Calculated properties

Pb$_4$GeTe$_5$ [I4, No. 79], (110) surface, 21.3 Å thick film by r2SCAN -> surface energy 0.25 J/m²
Cu$_4$Ni [I4/m, No. 87], (110) surface, 4.0 Å thick film by r2SCAN+rVV10 -> surface energy 2.26 J/m²